an O vacancy with 2 N in place of 2 O beside it near the interface of Al2O3 on As-terminated In0.5Ga0.5As(001), 1.0 Å into the amorphous Al2O3 from interface 1, the upper As-terminated (001) face of In0.5Ga0.5As against Al2O3 by TASK (remark: one site in one model; a metastable level in HSE06; includes a wider rearrangement of the stack; the same calculation in HSE06 missed its lab check) -> thermodynamic charge transition level ε(-1/-2) referenced to the In₀.₅Ga₀.₅As valence band maximum 0.29 eV
In vacancy near the pseudomorphic In₀.₅Ga₀.₅As/InP(001) interface, InP side of interface 1, d = 0.8 Å, NN = 2 As + 2 P by HISS (remark: one site in one model; one charge is only metastable; the defect moves or rebonds away from this site; not converged with the cell's size; the same calculation in HSE06 missed its lab check) -> thermodynamic charge transition level ε(+2/+1) referenced to the In₀.₅Ga₀.₅As valence band maximum -0.15 eV, thermodynamic charge transition level ε(+1/0) referenced to the In₀.₅Ga₀.₅As valence band maximum 0.98 eV
As vacancy near the pseudomorphic In₀.₅Al₀.₅As/In₀.₅Ga₀.₅As(001) interface, In₀.₅Al₀.₅As side of interface 2, d = 8.1 Å, NN = 2 Al + 2 In by TASK (remark: one site in one model; the same calculation in HSE06 missed its lab check) -> thermodynamic charge transition level ε(+1/-1) referenced to the In₀.₅Ga₀.₅As valence band maximum 0.67 eV